Simulation summary

Compound	System	Functional	Remark	Ni 2p3/2 binding energy (referenced to the Fermi level, calibrated to one measured line) [eV]
bare (010) surface of NiSi (space group Pnma, b < a and b < c)	surface Ni atom (bonded to H and 4 Si, and to Si of the adsorbate; 0.2 Å above the adsorbate-free surface's top heavy atom) beside intact adsorbed SiH3(NMe2), θ = 0.89 nm⁻²	r2SCAN ΔSCF on r2SCAN+rVV10 geometries	its lab check passed, but had no case like this; the thin slab distorts; the surface is metastable, as it has a lower form; its calibration, in a metal, may not carry over	853.76